non-crystalline In-Zn oxide of metal composition In:Zn = 1:2, In atom (neighbours O at 2.03, 2.15, 2.23 and 2.23 Å; H at 1.79 Å; nearest metal Zn at 2.87 Å; 1.79 Å from the defect) at an O vacancy holding one H (charge -1; as H on metal; the missing O was bonded to 4 In; nearest metals In at 1.9 Å, In at 2.2 Å, In at 2.3 Å, In at 2.7 Å and Zn at 2.9 Å) | r2SCAN (remark: not checked against measurements; a learned potential made the glass; it may ionize in a larger cell; metals trap two of the electrons, and in HSE06 such forms are almost never as stable as charge +1; without the cell's charged background, about 0.2 eV higher per unit of positive charge; with the core hole its sign may differ) | initial-state In 1s binding-energy shift (relative to its element's mean in the defect-free film) 0.20 eV | initial-state In 1s binding-energy shift (relative to the same atom without the defect) 0.06 eV
amorphous InGaZnO4 of low density (5.24 g/cm³), In atom (bonded to 4 O; to 5 O without the defect; 2.58 Å from the defect) at an O vacancy (charge +2; the missing O was bonded to 1 In, 1 Ga and 1 Zn; nearest metals In at 2.6 Å, Zn at 2.9 Å and Zn at 3.4 Å) | r2SCAN (remark: not checked against measurements; a learned potential made the glass; includes a lasting rearrangement of the glass; without the cell's charged background, about 0.2 eV higher per unit of positive charge; with the core hole its sign may differ) | initial-state In 1s binding-energy shift (relative to its element's mean in the defect-free film) 1.02 eV | initial-state In 1s binding-energy shift (relative to the same atom without the defect) 0.59 eV
amorphous In-Ga-Zn oxide (In:Ga:Zn = 5:1:6), In atom (bonded to 5 O; 3.60 Å from the defect) at an O vacancy (charge +2; the missing O was bonded to 2 In and 1 Zn; nearest metals Zn at 2.1 Å, In at 2.4 Å, In at 2.4 Å, Zn at 3.0 Å and In at 3.3 Å) | r2SCAN (remark: not checked against measurements; a learned potential made the glass; includes a lasting rearrangement of the glass; without the cell's charged background, about 0.2 eV higher per unit of positive charge; with the core hole its sign may differ) | initial-state In 1s binding-energy shift (relative to its element's mean in the defect-free film) 0.14 eV | initial-state In 1s binding-energy shift (relative to the same atom without the defect) 0.15 eV
amorphous InGaZnO_x (In/Ga/Zn molar ratio 2/2/1), In atom (bonded to 6 O; to 5 O without the defect; 2.60 Å from the defect) at interstitial H (charge -1; as a hydroxyl; nearest metals Zn at 2.2 Å, In at 2.5 Å, In at 2.6 Å, Ga at 2.7 Å and Zn at 2.7 Å) | r2SCAN (remark: not checked against measurements; a learned potential made the glass; metals trap two of the electrons, and in HSE06 such forms are almost never as stable as charge +1; includes a lasting rearrangement of the glass; without the cell's charged background, about 0.2 eV higher per unit of positive charge; with the core hole its sign may differ) | initial-state In 1s binding-energy shift (relative to its element's mean in the defect-free film) 0.68 eV | initial-state In 1s binding-energy shift (relative to the same atom without the defect) 0.37 eV
amorphous In-Ga-Zn oxide (In:Ga:Zn = 2:3:1), In atom (bonded to 5 O; to 6 O without the defect; 2.67 Å from the defect) at an O vacancy (charge +2; the missing O was bonded to 1 In, 2 Ga and 1 Zn; nearest metals Ga at 1.9 Å, Ga at 2.2 Å, Zn at 2.3 Å, In at 2.7 Å and Ga at 3.0 Å) | r2SCAN (remark: not checked against measurements; a learned potential made the glass; without the cell's charged background, about 0.2 eV higher per unit of positive charge; with the core hole its sign may differ) | initial-state In 1s binding-energy shift (relative to its element's mean in the defect-free film) 0.23 eV | initial-state In 1s binding-energy shift (relative to the same atom without the defect) 0.27 eV
non-crystalline In-Ga oxide of metal composition In:Ga = 3:1, In atom (bonded to 7 O; to 5 O without the defect; 3.86 Å from the defect) at interstitial H (charge -1; as H on metal; nearest metals In at 1.8 Å, In at 2.0 Å, Ga at 3.3 Å, Ga at 3.4 Å and Ga at 3.5 Å) | r2SCAN (remark: not checked against measurements; a learned potential made the glass; usually not the lowest form at this charge; includes a lasting rearrangement of the glass; without the cell's charged background, about 0.2 eV higher per unit of positive charge; with the core hole its sign may differ) | initial-state In 1s binding-energy shift (relative to its element's mean in the defect-free film) 0.05 eV | initial-state In 1s binding-energy shift (relative to the same atom without the defect) -0.30 eV
amorphous In-Zn oxide (In:Zn = 1:3), In atom (bonded to 4 O and 1 H; to 5 O without the defect; 1.94 Å from the defect) at an O vacancy holding one H (charge -1; as H on metal; the missing O was bonded to 1 In and 3 Zn; nearest metals Zn at 1.9 Å, Zn at 2.0 Å, Zn at 2.1 Å, In at 2.1 Å and Zn at 3.0 Å) | r2SCAN (remark: not checked against measurements; a learned potential made the glass; it may ionize in a larger cell; metals trap two of the electrons, and in HSE06 such forms are almost never as stable as charge +1; without the cell's charged background, about 0.2 eV higher per unit of positive charge; with the core hole its sign may differ) | initial-state In 1s binding-energy shift (relative to its element's mean in the defect-free film) 0.54 eV | initial-state In 1s binding-energy shift (relative to the same atom without the defect) 0.44 eV
non-crystalline In-Zn oxide of metal composition In:Zn = 1:1, In atom (bonded to 6 O; 3.94 Å from the defect) at an O vacancy holding one H (charge +1; as H on metal; the missing O was bonded to 1 In and 3 Zn; nearest metals Zn at 1.7 Å, In at 2.2 Å, Zn at 2.4 Å, Zn at 2.5 Å and In at 3.3 Å) | r2SCAN (remark: not checked against measurements; a learned potential made the glass; without the cell's charged background, about 0.2 eV higher per unit of positive charge; with the core hole its sign may differ) | initial-state In 1s binding-energy shift (relative to its element's mean in the defect-free film) 0.13 eV | initial-state In 1s binding-energy shift (relative to the same atom without the defect) 0.04 eV
amorphous InGaZnO_x (In/Ga/Zn molar ratio 2/1/1), In atom (neighbours O at 2.05, 2.08, 2.16, 2.22 and 2.25 Å; nearest metal Zn at 3.02 Å; 2.57 Å from the defect) at interstitial H (charge +1; as a hydroxyl; nearest metals In at 2.6 Å, Ga at 2.6 Å, In at 2.6 Å, Ga at 2.6 Å and In at 2.9 Å) | r2SCAN (remark: not checked against measurements; a learned potential made the glass; includes a lasting rearrangement of the glass; without the cell's charged background, about 0.2 eV higher per unit of positive charge; with the core hole its sign may differ) | initial-state In 1s binding-energy shift (relative to its element's mean in the defect-free film) -0.02 eV | initial-state In 1s binding-energy shift (relative to the same atom without the defect) -0.24 eV
amorphous InGaZnO_x (In/Ga/Zn molar ratio 3/1/2), In atom (bonded to 5 O; 3.99 Å from the defect) at an O vacancy (charge +2; the missing O was bonded to 2 In and 2 Zn; nearest metals Zn at 1.9 Å, In at 2.2 Å, In at 2.3 Å, Zn at 2.5 Å and In at 3.6 Å) | r2SCAN (remark: not checked against measurements; a learned potential made the glass; without the cell's charged background, about 0.2 eV higher per unit of positive charge; with the core hole its sign may differ) | initial-state In 1s binding-energy shift (relative to its element's mean in the defect-free film) -0.30 eV | initial-state In 1s binding-energy shift (relative to the same atom without the defect) 0.29 eV
amorphous In-Ga-Zn oxide (In:Ga:Zn = 5:1:3), In atom (bonded to 5 O; 3.58 Å from the defect) at interstitial H (charge +1; as a hydroxyl; nearest metals In at 2.5 Å, In at 2.5 Å, In at 3.0 Å, In at 3.0 Å and In at 3.0 Å) | r2SCAN (remark: not checked against measurements; a learned potential made the glass; without the cell's charged background, about 0.2 eV higher per unit of positive charge; with the core hole its sign may differ) | initial-state In 1s binding-energy shift (relative to its element's mean in the defect-free film) 0.54 eV | initial-state In 1s binding-energy shift (relative to the same atom without the defect) 0.00 eV
amorphous InGaZnO_x (In/Ga/Zn molar ratio 3/2/1), In atom (neighbours O at 2.11, 2.15, 2.17, 2.23 and 2.25 Å; H at 1.93 Å; nearest metal In at 3.09 Å; 1.93 Å from the defect) at an O vacancy holding one H (charge +1; as H on metal; the missing O was bonded to 2 In and 2 Ga; nearest metals Ga at 2.1 Å, In at 2.2 Å, In at 2.2 Å, Ga at 2.4 Å and In at 3.5 Å) | r2SCAN (remark: not checked against measurements; a learned potential made the glass; without the cell's charged background, about 0.2 eV higher per unit of positive charge; with the core hole its sign may differ) | initial-state In 1s binding-energy shift (relative to its element's mean in the defect-free film) 0.15 eV | initial-state In 1s binding-energy shift (relative to the same atom without the defect) 0.18 eV
amorphous InGaZnO_x (In/Ga/Zn molar ratio 4/1/1), In atom (bonded to 5 O; 3.96 Å from the defect) at interstitial H (charge +1; as a hydroxyl; nearest metals In at 2.7 Å, In at 2.7 Å, In at 2.8 Å, In at 3.0 Å and In at 3.1 Å) | r2SCAN (remark: not checked against measurements; a learned potential made the glass; the structure isn't a minimum in HSE06; includes a lasting rearrangement of the glass; without the cell's charged background, about 0.2 eV higher per unit of positive charge; with the core hole its sign may differ) | initial-state In 1s binding-energy shift (relative to its element's mean in the defect-free film) 0.42 eV | initial-state In 1s binding-energy shift (relative to the same atom without the defect) 0.12 eV
amorphous InGaZnO_x (In/Ga/Zn molar ratio 4/2/3), In atom (bonded to 5 O; 3.96 Å from the defect) at an O vacancy holding one H (charge -1; as H on metal; the missing O was bonded to 2 In and 1 Ga; nearest metals In at 1.9 Å, In at 2.1 Å, Ga at 2.9 Å, In at 3.1 Å and Ga at 3.2 Å) | r2SCAN (remark: not checked against measurements; a learned potential made the glass; it may ionize in a larger cell; metals trap two of the electrons, and in HSE06 such forms are almost never as stable as charge +1; includes a lasting rearrangement of the glass; without the cell's charged background, about 0.2 eV higher per unit of positive charge; with the core hole its sign may differ) | initial-state In 1s binding-energy shift (relative to its element's mean in the defect-free film) -0.02 eV | initial-state In 1s binding-energy shift (relative to the same atom without the defect) -0.09 eV
amorphous InGaZnO_x (In/Ga/Zn molar ratio 10/1/1), In atom (neighbours O at 2.11, 2.16, 2.17, 2.17 and 2.23 Å; H at 2.00 Å; nearest metal In at 3.19 Å; 2.0 Å from the defect) at an O vacancy holding two H (charge 0; as two H on metals; the missing O was bonded to 4 In; nearest metals In at 2.1 Å, In at 2.2 Å, In at 2.3 Å, In at 2.3 Å and In at 3.4 Å) | r2SCAN (remark: not checked against measurements; a learned potential made the glass; with the core hole its sign may differ) | initial-state In 1s binding-energy shift (relative to its element's mean in the defect-free film) 0.10 eV | initial-state In 1s binding-energy shift (relative to the same atom without the defect) 0.23 eV
amorphous InGaZnO_x (In/Ga/Zn molar ratio 2/1/2), In atom (bonded to 6 O; 2.80 Å from the defect) at interstitial H (charge -1; as a hydroxyl; nearest metals Zn at 2.4 Å, Ga at 2.5 Å, Ga at 2.6 Å, In at 2.8 Å and Ga at 2.8 Å) | r2SCAN (remark: not checked against measurements; a learned potential made the glass; the structure isn't a minimum in HSE06; it may ionize in a larger cell; metals trap two of the electrons, and in HSE06 such forms are almost never as stable as charge +1; includes a lasting rearrangement of the glass; without the cell's charged background, about 0.2 eV higher per unit of positive charge; with the core hole its sign may differ) | initial-state In 1s binding-energy shift (relative to its element's mean in the defect-free film) -0.20 eV | initial-state In 1s binding-energy shift (relative to the same atom without the defect) 0.19 eV
amorphous In2O3, In atom (bonded to 5 O; 3.67 Å from the defect) at interstitial H (charge -1; as H on metal; nearest metals In at 1.8 Å, In at 2.0 Å, In at 2.8 Å, In at 3.2 Å and In at 3.3 Å) | r2SCAN (remark: not checked against measurements; a learned potential made the glass; usually not the lowest form at this charge; without the cell's charged background, about 0.2 eV higher per unit of positive charge; with the core hole its sign may differ) | initial-state In 1s binding-energy shift (relative to its element's mean in the defect-free film) -0.23 eV | initial-state In 1s binding-energy shift (relative to the same atom without the defect) 0.03 eV
amorphous In-Zn oxide (In:Zn = 2:1), In atom (bonded to 6 O; 3.04 Å from the defect) at interstitial H (charge +1; as a hydroxyl; nearest metals Zn at 2.3 Å, In at 2.6 Å, In at 2.7 Å, In at 2.8 Å and In at 2.8 Å) | r2SCAN (remark: not checked against measurements; a learned potential made the glass; without the cell's charged background, about 0.2 eV higher per unit of positive charge; with the core hole its sign may differ) | initial-state In 1s binding-energy shift (relative to its element's mean in the defect-free film) 0.02 eV | initial-state In 1s binding-energy shift (relative to the same atom without the defect) 0.10 eV
amorphous InGaZnO_x (In/Ga/Zn molar ratio 3/1/1), In atom (bonded to 6 O; 3.26 Å from the defect) at interstitial H (charge -1; as H on metal; nearest metals Ga at 1.7 Å, In at 1.8 Å, Zn at 2.7 Å, In at 3.2 Å and In at 3.3 Å) | r2SCAN (remark: not checked against measurements; a learned potential made the glass; usually not the lowest form at this charge; without the cell's charged background, about 0.2 eV higher per unit of positive charge; with the core hole its sign may differ) | initial-state In 1s binding-energy shift (relative to its element's mean in the defect-free film) -0.16 eV | initial-state In 1s binding-energy shift (relative to the same atom without the defect) -0.13 eV
amorphous InGaZnO_x (In/Ga/Zn molar ratio 1/1/2), In atom (neighbours O at 2.15, 2.20, 2.20, 2.21, 2.22 and 2.54 Å; nearest metal Zn at 3.08 Å), defect-free, quenched sample 6 | r2SCAN (remark: not checked against measurements; a learned potential made the glass) | initial-state In 1s binding-energy shift (relative to its element's mean in the defect-free film) 0.20 eV
amorphous InGaZnO_x (In/Ga/Zn molar ratio 1/3/2), In atom (neighbours O at 2.01, 2.12, 2.17 and 2.59 Å; H at 1.69 Å; nearest metal Ga at 3.07 Å; 1.7 Å from the defect) at an O vacancy holding two H (charge 0; as two H on metals; the missing O was bonded to 2 In and 1 Ga; nearest metals In at 1.8 Å, Ga at 1.8 Å, In at 2.3 Å, Ga at 3.1 Å and Ga at 3.2 Å) | r2SCAN (remark: not checked against measurements; a learned potential made the glass; with the core hole its sign may differ) | initial-state In 1s binding-energy shift (relative to its element's mean in the defect-free film) 0.35 eV | initial-state In 1s binding-energy shift (relative to the same atom without the defect) 0.15 eV
amorphous In-Ga-Zn oxide (In:Ga:Zn = 1:1:4), In atom (bonded to 6 O; 3.90 Å from the defect) at an O vacancy holding one H (charge +1; as H on metal; the missing O was bonded to 1 In and 2 Zn; nearest metals Zn at 1.8 Å, In at 2.0 Å, Zn at 3.0 Å, Zn at 3.1 Å and Ga at 3.1 Å) | r2SCAN (remark: not checked against measurements; a learned potential made the glass; without the cell's charged background, about 0.2 eV higher per unit of positive charge; with the core hole its sign may differ) | initial-state In 1s binding-energy shift (relative to its element's mean in the defect-free film) -0.23 eV | initial-state In 1s binding-energy shift (relative to the same atom without the defect) 0.07 eV